{"formula": "Pd₅AlGe₂", "sg": "I4/mcm", "xc": "a learned potential, on a structure that the potential relaxed and DFT didn't", "equilibrium volume V0 from ML force field relaxation only (no DFT relaxation) [Å³/atom]": 14.51, "MLIP formation energy (MLIP-relaxed structure, no DFT relaxation) [eV/atom]": -0.594, "ΔE_MLIP vs. competing phases (MLIP-relaxed, not DFT-relaxed) [meV per atom]": 110}
{"formula": "CaBiScTiO₆", "sg": "R3", "xc": "r2SCAN", "cell volume per atom [Å³/atom]": 12.6}
{"formula": "half-Heusler ScPtSb", "case": "(100) surface plane", "xc": "r2SCAN", "surface energy [J/m2]": 1.40}
{"formula": "KCu₃O₂", "sg": "P-3m1", "xc": "r2SCAN", "clamped-ion permittivity ε∞ computed with the r2SCAN functional": 4.90}
{"formula": "NaSc₃S₄", "sg": "R-3m", "case": "(01-18) surface plane", "xc": "r2SCAN", "surface energy [J/m2]": 0.54}
{"formula": "Th₅As₄Se", "sg": "I4/m", "xc": "PBEsol", "crystallographic density Dx [g cm⁻³]": 9.80, "energy relative to competing phases [meV per atom]": 1, "Fermi-level density of states [per eV per atom]": 0.62}
{"formula": "Rb₃Bi₄O₁₂", "sg": "Im-3m", "xc": "r2SCAN", "remark": "the magnetic order is undecided", "magnetization M [μB per atom]": 0.08}
{"formula": "Cs₂VO₃", "sg": "Cmcm", "xc": "r2SCAN+U", "crystallographic density Dx [g cm⁻³]": 4.44, "energy relative to competing phases [meV per atom]": 67}
{"formula": "Tb₄YN₃", "sg": "R-3m", "xc": "r2SCAN", "remark": "4f moments left out", "maximum local magnetic moment [μB]": 0.12, "volume magnetization μ0M [T]": 0.02, "spin polarization ratio at the Fermi energy (absolute value) [%]": 21, "energy change from FM to the most stable non-FM ordering [meV per magnetic atom]": 10}
{"formula": "Ag₂CuTaTe₄", "sg": "P-42m", "xc": "r2SCAN", "crystallographic density Dx [g cm⁻³]": 6.52, "energy relative to competing phases [meV per atom]": -6, "atomisation energy per atom [eV/atom]": 3.63}
{"formula": "YMgHf₂N₄", "sg": "Imma", "xc": "r2SCAN", "smallest principal plasma frequency ħω_p [eV]": 4.51, "median-to-maximum ratio of the plasma frequencies along the three principal axes": 0.97, "solar absorptance of a flat surface [%]": 51, "light transmittance τv of a layer of thickness 10 nm under daylight illumination [%]": 93, "negative of the ratio of the real to the imaginary part of the permittivity at 633 nm": 0.00, "reflectance R at λ = 633 nm [%]": 5}
{"formula": "Ag10Pb3S2F4", "sg": "I4/mmm", "xc": "r2SCAN", "enthalpy of formation [eV/atom]": -0.88}